Calculated properties

## complex of one oxygen vacancy and 2 hydrogen atoms near the a-ZrO2/a-SiO2 interface, 0.3 Å into the amorphous ZrO2 from interface 1
HSE06 results
remark: one site in one model; a lower structure may be missing; the passivant doesn't stay bonded at the defect; a nearby site is lower; a lower state of another sort isn't counted; an unsure charge correction; not checked against measurements
total detachment energy of 2 H to free atoms, Fermi level at the valence band edge of amorphous ZrO2: 10.22 eV
binding energy of 2 H relative to free atoms (positive = bound), with the Fermi level at midgap of amorphous ZrO2: 5.16 eV

## complex of one oxygen vacancy and 2 hydrogen atoms near the a-HfO2/a-SiO2 interface, 2.7 Å into the amorphous HfO2 from interface 1
r2SCAN results
remark: one site in one model; includes a wider rearrangement of the stack; a lower structure may be missing; not checked against measurements
total binding energy with respect to 2 isolated H atoms (positive = stable), with the charge state held at +2: 4.97 eV
binding energy of 2 H relative to free atoms (positive = bound), with the Fermi level at midgap of amorphous HfO2: 4.97 eV